{"compound": "TiW₂Re₄", "space_group": "I4mm", "method": "PET-MAD-S 1.6 (machine-learned potential)", "formation enthalpy [eV per atom]": -0.1}